CaLaMg4Pt2 (Amm2)
functional: r²SCAN
CIELAB lightness L*: 81
CIE 1976 a* coordinate: 0.00
colour coordinate b*: 6
CIE 1976 a,b chroma: 6